{"compound": "Lu8YAl7O24", "space_group": "P-1", "system": "no spin", "method": "PBE0", "density ρ [g/cm^3]": 8.21}
{"compound": "SmRu2Si2", "space_group": "P21/m", "method": "r2SCAN", "density ρ [g/cm^3]": 8.11, "ΔE vs. competing phases [meV per atom]": 98, "electronic DOS g(E_F) [per eV per atom]": 0.55}
{"compound": "Ag2Al2Te3Se", "space_group": "C2", "method": "r2SCAN+rVV10", "density ρ [g/cm^3]": 5.30, "ΔE vs. competing phases [meV per atom]": 15, "cohesive energy [eV/atom]": 3.47}
{"compound": "CaNdAlO4", "space_group": "Pnma", "method": "HSE06", "density ρ [g/cm^3]": 4.47, "ΔE vs. competing phases [meV per atom]": 2, "expt.": "CaNdAlO4 (K2NiF4 type, I4/mmm): density 5.52 g/cm³"}
{"compound": "Ba2V2O7", "space_group": "P-1", "method": "r2SCAN", "density ρ [g/cm^3]": 4.50, "ΔE vs. competing phases [meV per atom]": -19, "cohesive energy [eV/atom]": 6.08}
{"compound": "W3NiB3", "space_group": "Cmcm", "method": "r2SCAN", "density ρ [g/cm^3]": 14.85, "ΔE vs. competing phases [meV per atom]": -8, "cohesive energy [eV/atom]": 7.17, "electronic DOS g(E_F) [per eV per atom]": 0.28}
{"compound": "Cs4Zr5O12", "space_group": "R-3m", "method": "r2SCAN+rVV10", "density ρ [g/cm^3]": 5.42, "ΔE vs. competing phases [meV per atom]": 59, "cohesive energy [eV/atom]": 6.33}
{"compound": "VIO5", "space_group": "P21", "method": "r2SCAN+rVV10", "density ρ [g/cm^3]": 4.65, "ΔE vs. competing phases [meV per atom]": 29, "cohesive energy [eV/atom]": 4.32}
{"compound": "BaThCuZnSi2", "space_group": "P3m1", "method": "r2SCAN", "density ρ [g/cm^3]": 6.59, "ΔE vs. competing phases [meV per atom]": 28, "cohesive energy [eV/atom]": 4.33, "electronic DOS g(E_F) [per eV per atom]": 0.48}
{"compound": "NiCuBi", "space_group": "Fm-3m", "method": "r2SCAN+rVV10", "density ρ [g/cm^3]": 10.97, "cohesive energy [eV/atom]": 3.79, "electronic DOS g(E_F) [per eV per atom]": 0.562}
{"compound": "TmMg2SbN4", "space_group": "P2/c", "method": "r2SCAN+rVV10", "density ρ [g/cm^3]": 7.21, "ΔE vs. competing phases [meV per atom]": 29}
{"compound": "antiferrodistortive SrTiO3", "method": "r2SCAN+U", "density ρ [g/cm^3]": 5.10, "ΔE vs. competing phases [meV per atom]": -47, "expt.": "SrTiO3 (cubic, Pm-3m): density 5.1 g/cm³ (298 K)"}